compound & case & functional & remark & adsorbate binding energy (negative = attractive) [eV] \\
\hline
SiH4 adsorbed on Si-terminated MnP-type RhSi(011) (axes b < a < c) precovered with 4.4 CH2CHCH2 per nm² & 1.58 nm² cell & RPBE//rev-vdW-DF2 & the same calculation in rev-vdW-DF2 missed its lab check on clean surfaces & 0.08 \\